Calculated properties

- cleavage of one O atom from adsorbed CH2C(O)CHC(CH2)O to form CH2CCHC(CH2)O* and O* on the Sc/Si termination of ScSi(010) (axes chosen so that c < a < b): rev-vdW-DF2 (remark: this method missed its lab check) barrier height from the adsorbed reactant to the transition state 1.64 eV
- isolated neutral In–I atom pair, unrestricted formalism, lowest electronic state obtained: scalar-relativistic r²SCAN N_α − N_β at R = 2.4 Å 0.00
- amorphous In-Ga-Zn oxide (In:Ga:Zn = 1:1:2), O atom (bonded to 1 In, 1 Ga and 1 Zn at 1.84 to 2.17 Å) (the lower in coupling of 2 such), defect-free, quenched sample 1: HSE06 on r²SCAN geometries (remark: such values missed their lab check; a learned potential made the glass) ¹⁷O quadrupole coupling constant (C_Q) 4.95 MHz
- fluorine-passivated α-Al2O3(0001) with 15.3 fluorine atoms per nm², reaction Al* + F* + CH3COOH(g) → Al(CH3COO)* + HF(g) at a top Al atom (originally bonded to 3 O and 3 F), lateral cell area of 1.37 nm²: ωB97M-V//r²SCAN+rVV10 (remark: not checked against measurements) reaction energy for uptake of the ligand 0.58 eV
- vapor-phase elimination of atomic Br from RuOBr to give RuO: PBE0-D3(BJ)//ωB97X-D3(BJ) (remark: not checked against measurements; a ground state's spin is unsure) D_0 3.10 eV
- low-density a-InGaZnO4 model with ρ = 5.53 g·cm⁻³, O atom (bonded to 3 In and 1 Ga at 1.84 to 2.35 Å), pristine, quenched model 3: r²SCAN with semicore states (remark: such values missed their lab check; a learned potential made the glass) ¹⁷O quadrupole coupling constant (C_Q) -3.53 MHz
- gaseous Ru(OMe), name: methoxoruthenium: ωB97M-V//ωB97X-D3(BJ) contribution of ruthenium 4d atomic orbitals to the molecular orbital that loses an electron on vertical ionization 88 %, contribution of ruthenium 5s atomic orbitals to the molecular orbital that loses an electron on vertical ionization 6 %, r_rms (ionized orbital, vertical ionization) 1.2 Å
- α-cristobalite SiO2(101) surface with 4.9 single silanol groups per nm², O atom (in Cl3H2HfO3Sn; bonded to H and Sn; accepting an H bond from O) of the adsorbed product of the step Sn-O-H* + HfCl4 → Sn-O-HfCl3* + HCl (earlier: SnCl4 binds at O-H and loses Cl as HCl, then H2O replaces the grafted group's Cl with OH, releasing HCl (three times)), surface concentration Γ = 0.61 nm⁻²: r²SCAN on r²SCAN+rVV10 geometries (remark: the product may have lower forms) ground-state Bader charge of O -1.27 e, q_Bader(O) with the core hole (hole charge included) -0.91 e, gain in QTAIM electron population of the adsorbate due to the core hole (exaggerates the charge transfer) 0.17